Simulation summary

- bare α-Al2O3(0001), ligand transfer O* + Hhfac → O-H* + hfac*, which hands hfac to a top Al atom (originally bonded to 3 O), 1.37 nm² cell: HSE06-D3(BJ)//r²SCAN+rVV10 (remark: not checked against measurements; a barrierless path may exist; a higher saddle may lie on the way; a lower path may exist; the saddle covers only a later part of the step; the saddle may be that of another motion) activation barrier relative to the initial state 0.64 eV, transition state energy with respect to the separated reactants -2.02 eV, effective activation energy E<sub>a</sub>,eff (largest uphill climb from any state to a later one) 0.66 eV
- amorphous SiO<sub>2</sub> with 4.1 OH/nm², reaction C6H15OSi* + H* → C6H16OSi at a full inhibitor layer of butyl(dimethylamino)dimethylsilane (bound by SiMe2(nBu)(NMe2) + H* → SiC6H15* + C2H7N; 2.1 per nm²), 1.45 nm² surface unit cell: r²SCAN+rVV10 (remark: this method missed its lab check on layers' densities and losses; a higher saddle may lie on the way; an unconfirmed saddle; one patch of a glass that a learned potential made; the saddle covers only part of the step; the slab has a lower form) reaction barrier 2.04 eV
- gaseous ZrCl4, name: zirconium tetrachloride: r²SCAN-D4//ωB97X-D3(BJ) vertical ionization potential 11.17 eV
- gas-phase dissociative ionization e⁻ + RhCp(CO)(NMe3) → RhCp(CO) + NMe3⁺ + 2 e⁻: PBE0-D3(BJ)//ωB97X-D3(BJ) (remark: not checked against measurements; a ground state's spin is unsure) E<sub>th</sub> (thermochemical, 0 K) 8.97 eV
- CNH(a) → NH(a) + C(a), IrAl(110), Al/Ir termination: harmonic transition-state theory on RPBE//rev-vdW-DF2 log10 of the forward rate constant in s⁻¹ at 200 °C -13.1, log10 of the forward rate constant in s⁻¹ at 300 °C -8.8, log10 of the forward rate constant in s⁻¹ at 400 °C -5.8, log10 of the reverse rate constant in s⁻¹ at 300 °C, per site at unit coverages 4.7
- reaction CuO(dmap)* → Cu(dmap)* + O* on Cu(111), dmap: 1-dimethylamino-2-propoxide: rev-vdW-DF2 (remark: this method missed its lab check; the saddle has no imaginary mode on a rigid slab) forward barrier E<sub>a</sub>,fwd, referenced to the adsorbed reactant 0.27 eV
- process B(OH)<sub>3</sub> + H<sub>2</sub>O<sub>2</sub> → H<sub>2</sub>O + B(OH)<sub>2</sub>(OOH) in the aqueous phase, undissociated species, c = 1 mol/L, pure H2O as implicit solvent only: LC-ωPBE-D3(BJ)/SMD//B3LYP-D4 (remark: checked against only a few measurements) Gibbs free energy of reaction at 25 °C 18.3 kJ/mol
- electron-induced cleavage of a free RhH(CO)<sub>2</sub> molecule into neutral RhH(CO), the CO⁺ fragment ion and 2 outgoing electrons: ωB97M-V//ωB97X-D3(BJ) (remark: not checked against measurements) E<sub>th</sub> (thermochemical, 0 K) 15.74 eV
- gas-phase DEA reaction HfCl<sub>3</sub>(NH<sub>3</sub>) + e⁻ → HfCl<sub>2</sub>(NH<sub>3</sub>)⁻ + Cl: PBE0-D3(BJ)//ωB97X-D3(BJ) (remark: not checked against measurements) E<sub>th</sub> (thermochemical, 0 K) 4.76 eV
- the gas-phase dissociative ionization e⁻ + Ga(GeH3)Cl2 → Ga(GeH3)Cl + Cl⁺ + 2 e⁻: r²SCAN-D4//ωB97X-D3(BJ) (remark: not checked against measurements) E<sub>th</sub> (thermochemical, 0 K) 17.24 eV
- monoclinic hafnia, Au interstitial (Au<sub>i</sub>), total spin moment of 1 μB in the +2 charge state and 0 μB in the +1 charge state: HSE06 + one-dimensional multiphonon theory (remark: one charge is never the lowest (negative U); one vibration describes it poorly; the host also self-traps holes; such values missed their lab check badly, and real capture can be far faster) σ<sub>p</sub> (direct multiphonon, 300 K, q = +1) 2.1e-18 cm², σ<sub>p</sub> (direct multiphonon, 150 K, q = +1) 2.5e-19 cm², σ<sub>p</sub> (direct multiphonon, 450 K, q = +1) 6.2e-18 cm², nonradiative hole capture coefficient at 300 K, direct multiphonon emission, for a centre initially in charge state +1 1.4e-11 cm³/s, apparent activation energy E<sub>σ</sub> for hole capture at charge +1, from the cross-section near 300 K 0.07 eV
- Rh(111) at a terrace loading of 4.0 F/nm², etch step *RhF2 + *F → RhF3(g) (the Rh is an adatom, and takes F from the terrace), surface unit cell of 0.99 nm²: RPBE//r²SCAN+rVV10 (remark: not checked against measurements; its electronic state is in doubt; r2SCAN+rVV10's magnetism here may be an artefact; the open-shell product is less sure) E<sub>a</sub>,overall (largest rise from any state to a later one, incl. desorption) 2.19 eV
- ZrO<sub>2</sub>:La,F (antipolar Pbca, La = 12.5% of cations, F = 6.25% of anions), 0 GPa, Zr<sub>28</sub>La<sub>4</sub>O<sub>60</sub>F<sub>4</sub> quasirandom supercell, single configuration: LDA (remark: not checked against measurements) smallest of the three pseudocubic lattice parameters 5.082 Å, intermediate pseudocubic lattice parameter 5.132 Å, longest edge of the pseudocubic cell 5.263 Å
- Rh<sub>2</sub>Si (space group Pnma), Si vacancy (V<sub>Si</sub>): RPBE + transition-state theory with r²SCAN vibrations (remark: the same calculation in r2SCAN missed its lab check on diffusion in compounds; a lower path may exist) log10(D<sub>defect</sub>,c / cm² s⁻¹) at 300 °C -25.7
- formation of the Mg(OH)⁺/F⁻ ion pair in electron collisions with free MgF(OH) molecules: CCSD(T)//ωB97X-D3(BJ) (remark: not checked against measurements) E<sub>th</sub> (thermochemical, 0 K) 10.14 eV
- gaseous Ni(OH)(acac), name: (acetylacetonato)(hydroxo)nickel: B2GP-PLYP-D3(BJ)//ωB97X-D3(BJ) (remark: not checked against measurements; spin-contaminated) EA_adiab 1.00 eV, vertical detachment energy (VDE) of the anion 1.34 eV